Crystal  Symmetry  System  Functional  Remark  Result  experimental value
vanadium(III) oxychloride  #59  atomically thin sheet, thickness 1 layer  RPBE  -  net magnetic moment μ 0.67 Bohr magnetons per atom  -
Ta3NbC4  #12  -  GGA-PBEsol  -  E_form -0.67 eV per atom  -
HfSnO4  #65  neutral O vacancy defect (next to 1 Hf and 2 Sn), 24-atom supercell, referenced to the pure elements  GGA-PBEsol  -  E_f 4.49 eV  -
WMoO6  Pmc21  sheet, 2 layers  HSE06@PBE  doubtful  ionization potential 9.96 eV  -
NbBSi2  #160  -  GGA-PBEsol  -  E_form 0.03 eV per atom  -
Au  Fm-3m  (311) surface, 3.7 Å film  GGA-PBEsol  -  surface energy γ 1.23 J/m^2  Au (fcc, Fm-3m): mean surface energy 1.4 J/m²
MgScGaO4  #160  -  GGA-PBEsol  -  harmonic average of the effective mass of holes over crystal directions 1.436 m_e; isotropic shear modulus μ (Hill approximation) 68.57 GPa; VRH Young's modulus 181.0 GPa; C11 265.8 GPa; C12 136.7 GPa  -
BiSbTe3  #160  atomically thin sheet, thickness 1 layer  PBE+D3(BJ)  -  cleaving energy 0.47 J/m^2  -
GaAl5AsP5  #25  -  LDA  -  E_form -0.57 eV per atom  -
TiO2  P6222  (10-11) surface, 7.8 Å film  HSE06  -  computed band gap 5.08 eV  bulk TiO2 (phase not stated): band gap 3.0 eV (bulk)
Ga5AlN4As2  #156  -  r²SCAN  -  cell length a 3.432 Å; lattice parameter c 17.26 Å  -
AlGa5As6  #157  -  MS2  -  energy relative to the composition-weighted average of GaAs and AlAs in their P63mc forms 0.771 meV atom⁻¹  -
MoReNi4(100) surface  #12  film thickness 7.6 Å  GGA-PBEsol  doubtful: it includes the strain energy of another functional's geometry  surface energy γ 3.22 J/m^2  -
GaAlWO6(100) surface  #113  film thickness 6.9 Å  GGA-PBE  -  ionization potential 7.71 eV  -
YScAl2N4  #166  -  GGA-PBE  -  harmonic average of the effective mass of holes over crystal directions 0.459 m_e  -
GeSi3  #10  -  GGA-PBE  -  computed widest gap in the density of states around E_F 0.222 eV; computed HOMO-LUMO gap 0.222 eV  -
HgCdSe2  -  (11-20) film, about 9 Å thick, with Te for the outermost Se  HSE03  -  electron affinity χ 4.07 eV  -
PtIrGeSi(100) surface  #31  film thickness 7.2 Å  GGA-PBEsol  -  density of states within about 0.2 eV of the Fermi energy 0.483 states/eV per atom  -
cobalt(001) surface  #225  film thickness 8.7 Å  GGA-PBEsol  -  density of states within about 0.2 eV of the Fermi energy 1.163 states/eV per atom; spin polarization near the Fermi level -74.47 %; largest atomic spin magnetic moment 1.887 μ_B  -
Zr2HCl  #115  Hf-on-Zr substitution, 1/16 substitution  GGA-PBE  -  substitution energy E_sub 0.34 eV  -
TiNbGeSi3(100) surface  #5  film thickness 4.2 Å  r²SCAN  -  mean NN distance 2.562 Å; slab thickness d between the centres of the outermost atoms 2.931 Å; shortest interatomic distance 2.549 Å  -
Cu4IBr3  #215  neutral Br vacancy defect, 32-atom supercell  GGA-PBEsol  -  mean outward displacement of first-shell atoms from the defect site -0.944 Å; greatest distance moved by any host atom 0.947 Å  -
HfSnS2Se2  #6  atomically thin sheet, thickness 1 layer  HSE06  -  computed band gap 0.00 eV  -
titanium nitride(11-20) surface  #187  film thickness 8.6 Å  GGA-PBEsol  -  work function 3.57 eV  TiN (Fm-3m): work function 3.74 eV (approximate value)
HfZrO4  Pmmn  (100) surface, 3.6 Å film  GGA-PBEsol  -  surface energy γ 0.97 J/m^2  -
Li2MgCd  #225  -  GGA-PBE  -  cell length a 6.693 Å; ρ_calc 3.337 g cm⁻³; mean NN distance 2.898 Å; shortest interatomic distance 2.898 Å  -
4H-gallium selenide  -  atomically thin sheet, N = 2 layers  r²SCAN+D3(BJ)  -  mean NN distance 2.445 Å; geometric thickness (center to center of the outermost atoms) 12.79 Å; mean interlayer distance 8.041 Å  -
wurtzite copper(I) chloride(11-20) surface  -  film thickness 7.7 Å  PBE+D3  -  ionization potential 5.09 eV  -
PtCoGeSi(110) surface  #99  film thickness 4.6 Å  LDA  doubtful: it includes the strain energy of another functional's geometry  surface energy γ 1.17 J/m^2  -
CdBiO2Br(010) surface  #11  film thickness 8.4 Å  r²SCAN+D4  -  ionization potential 6.55 eV  -
RuCuAg  I4mm  (100) surface, 6.6 Å film  GGA-PBEsol  -  surface energy γ 1.60 J/m^2  -
SnPtS3Se  #6  -  LDA  -  harmonic average of the effective mass of holes over crystal directions 0.335 m_e  -